Computed values

The Be-vacancy pair (Be_Al–V_N) in AlN (aluminum nitride) (net spin 0 μB at charge 0 and 1 μB at charge -1) was studied in DD-r2SCAN (remark: such values missed their lab check), where its emission width at 0 K (hole capture at charge -1) equals 0.55 eV. Within HSE, a substitutional W impurity at the Hf site in HfO2 (hafnium oxide) [#29] (net spin 1 μB at charge -5 and 0 μB at charge -6) (remark: one charge is never the lowest (negative U); the same atoms are lower as another defect; an unsure charge correction; such values missed their lab check) is found to have an emission width at 0 K (hole capture at charge -6) of 0.41 eV. Within HSE, the Mg-Ti pair (Mg_Si–Ti_Si) in 4H-SiC [#186] (on the quasi-cubic site of Si and the quasi-cubic site of Si, net spin 1 μB at charge -1 and 0 μB at charge -2) (remark: such values missed their lab check) is found to have an emission width at 0 K (electron capture at charge -1) of 0.43 eV and an emission width at 0 K (hole capture at charge -2) of 0.34 eV. A substitutional Rh impurity at the Hf site in ordered Hf0.5Zr0.5O2 [#7] (net spin 1 μB at charge -4 and 0 μB at charge -5, in a metastable form at charge -5) was studied in HSE (remark: it has rearranged away from the named sites; one charge is never the lowest (negative U); the host also self-traps holes; such values missed their lab check), where its emission width at 0 K (hole capture at charge -5) equals 0.48 eV. The Al-Al pair (Al_Si–Al_Si) in Si (net spin 0 μB at charge 0 and 1 μB at charge -1) was studied in DD-r2SCAN (remark: such values missed their lab check), where its emission width at 0 K (electron capture at charge 0) equals 0.22 eV and its emission width at 0 K (hole capture at charge -1) equals 0.14 eV.